{"formula": "titanium platinum silicide (TiPtSi)", "sg": "F-43m", "xc": "GW (G0W0@PBE)", "computed min. direct gap [eV]": 2.308}
{"formula": "SiGe", "sg": "P3m1", "case": "-1.5% uniaxial strain along [1-100]", "xc": "r2SCAN+rVV10", "computed min. direct gap [eV]": 0.841}
{"formula": "WMoSe2Te2", "sg": "P3m1", "xc": "GW (G0W0@PBE)", "remark": "doubtful", "computed min. direct gap [eV]": 1.617}
{"formula": "ordered Ge0.75Si0.25", "sg": "P-6m2", "case": "+1% strain applied along the [0001] axis", "xc": "rev-vdW-DF2", "remark": "doubtful: the gap is so narrow that the bands may be crossed or inverted", "computed min. direct gap [eV]": 0.179}